DFT results

Compound	Symmetry	Theory	Remark	Result
Li2IrGe	F-43m	PBEsol	-	bulk modulus B 117 GPa
Nd₄C₃O₄	P1̄	r2SCAN	-	E_form -2.23 eV atom⁻¹
Al₃F₁₁ (001) surface	I4₁/amd	r2SCAN	-	surface energy γ 0.86 J/m^2
VS2	P31m	r2SCAN+rVV10	-	mean atomic volume 17.7 Å3/atom
Sc₂ON	P6₃/mmc	r2SCAN	-	shear modulus of elasticity 119 GPa; Young modulus 297 GPa
Ga₂MgSiN₄ (102) surface	I4̄2m	r2SCAN+rVV10	-	ionization potential (IP) 5.34 eV
Ti₃AlN₂	P6₃/mmc	r2SCAN	-	mean atomic volume 11.8 Å3/atom
Ba2O	P-3m1	r2SCAN	-	magnetic moment 0.00 Bohr magnetons per atom
NiMgO₃	P3̄1c	HSE06	-	computed Eg^dir 2.86 eV
MgCdZn2Be4Te8	P1	derived from a search for surface states (r2SCAN)	may differ on a face or cut of like energy	semilocal Eg(surface)/Eg(bulk) 100 %
GaZn₂Au₂Cu (011̄1) surface	P3̄m1	the study of adsorption in HSE06 (starting from r2SCAN's structures)	-	E_ads(H) from HSE06 0.09 eV; CO adsorption energy (HSE06) -0.71 eV; ΔE_ads(H) − ΔE_ads(CO) (HSE06) 0.80 eV
Zr₅C₄N	I4/m	r2SCAN	-	mass per unit volume 6.68 g/cm³; formation energy with respect to competing phases -3 meV atom⁻¹; cohesive energy Ec 7.60 eV atom⁻¹; D(EF) 0.16 per eV per atom